atomic N adsorbed on bare Ag(111), coverage 0.87 per nm²; RPBE; shortest adsorbate–surface N–Ag distance 2.10 Å